Computed values

compound, symmetry, case, functional, d_min(Ra–Ra) [Å]
Rb₅RaK₄Cu₂Sb₄, No. 8, far pair, PBEsol, 6.489